First-principles data

Task: estimate the r2SCAN+SOC result for In4B2As3Sb3 [P3m1, no. 156] (on the lattice of Ga4B2As3Sb3).
Answer: calculated VBM–CBM gap 0.00 eV